First-principles data

Formula & System & Method & Remark & Quadrupole coupling C_Q of ⁶⁷Zn [MHz] & Field-gradient asymmetry η \\
\hline
a-GaZnO (Ga:Zn = 1:5) & Zn atom (neighbours O at 1.89, 1.92 and 1.97 Å; nearest metal Zn at 2.82 Å; 2.06 Å from the defect) at an O vacancy (charge +2; the missing O was bonded to 4 Zn; nearest metals Zn at 2.1 Å, Zn at 2.4 Å, Zn at 2.6 Å, Zn at 3.0 Å and Ga at 3.2 Å) & LAK on r²SCAN geometries & such values missed their lab check; a learned potential made the glass; includes a lasting rearrangement of the glass & 51.8 & 0.21 \\